1. BaGe2Br6 [C2/m, no. 12]: LDA (remark: doubtful: it includes the strain energy of another functional's geometry) formation energy -1.34 eV/atom
2. ordered In0.5Al0.5S [Cc, no. 9]: LDA (remark: doubtful: it includes the strain energy of another functional's geometry) formation energy -0.99 eV/atom
3. NaYIn2I6 [R3]: LDA formation energy -1.27 eV/atom
4. MgFe2O3 [C2/m, no. 12]: WC (remark: not the ground state; doubtful: it includes the strain energy of another functional's geometry) formation energy -1.62 eV/atom
5. CuAl2-type Ta2Ni [I4/mcm]: PET-OMat-S (machine-learned potential) formation energy -0.24 eV/atom
6. Ag2HgCl3I [P1, no. 1]: GGA-PBEsol formation energy -0.49 eV/atom
7. strontium indate [Ama2, no. 40]: GGA-PBEsol formation energy -1.83 eV/atom
8. ordered Ga0.75Al0.25Sb0.5As0.5 [Pm, no. 6]: LAK (remark: doubtful: it includes the strain energy of another functional's geometry) formation energy -0.34 eV/atom
9. Tl2GeClBr3 [Immm]: AM05 formation energy -0.77 eV/atom
10. ordered NaCd0.5Zn1.5Al0.5Ga0.5Te4 [P1, no. 1]: MACE-MPA-0 (machine-learned potential) formation energy -0.56 eV/atom
11. CaZrZnGa [F-43m]: TPSS formation energy -0.21 eV/atom
12. CaInN [P4/nmm, no. 129]: TM formation energy -0.59 eV/atom
13. ordered Mg0.5Zn1.5GeO4 [R-3m, no. 166]: SevenNet-l3i5 (machine-learned potential) formation energy -1.70 eV/atom
14. BaGe3Si [I4mm]: GGA-PBEsol formation energy -0.26 eV/atom
15. ordered Hg0.4Cd0.6S0.4Te0.6 [R3m, no. 160]: PET-OMat-S (machine-learned potential) formation energy -0.33 eV/atom
16. ordered InP0.75As0.25 [P3m1, no. 156]: LDA (remark: doubtful: it includes the strain energy of another functional's geometry) formation energy -0.19 eV/atom
17. WVTiC3 [P-6, no. 174]: AM05 formation energy -0.11 eV/atom
18. PdNiAgSn [I-4m2, no. 119]: GGA-PBEsol formation energy -0.22 eV/atom
19. CaAuHg3 [I4mm]: WC formation energy -0.41 eV/atom
20. MgHfZrAg [P4mm, no. 99]: r²SCAN formation energy -0.11 eV/atom
21. AgHg2LuSe2S2 [Cm, no. 8]: MS0 formation energy -0.66 eV/atom
22. BaSc2Mg [Fm-3m, no. 225]: PET-OMat-S (machine-learned potential) formation energy 0.35 eV/atom
23. Sr2Ge [Fm-3m]: LDA formation energy -0.55 eV/atom
24. CaInAlS4 [Cmcm, no. 63]: PET-MAD-S 1.6 (machine-learned potential) formation energy -1.44 eV/atom
25. LiLuC2O6 [R-3, no. 148]: OFR2 formation energy -2.13 eV/atom
26. Rb2ScInI4Br2 [P-1, no. 2]: MS2 (remark: doubtful: it includes the strain energy of another functional's geometry) formation energy -1.46 eV/atom
27. RuZn2 [P4/mmm, no. 123]: MACE-MPA-0 (machine-learned potential) formation energy 0.06 eV/atom
28. TaTiC2 [Pmmn]: GGA-PBEsol formation energy -0.85 eV/atom
29. InBiSb2Se2Te4 [Pm, no. 6]: HSE06+D3(BJ) (remark: doubtful: it includes the strain energy of another functional's geometry) formation energy -0.25 eV/atom
30. In4AlGaP2Sb4 [P1, no. 1]: PET-OMat-S (machine-learned potential) formation energy -0.16 eV/atom
31. Mg3Cd3Se2Te4 [P3m1, no. 156]: LDA formation energy -0.68 eV/atom
32. Nb6Ga2C [P4/mmm, no. 123]: r²SCAN formation energy -0.31 eV/atom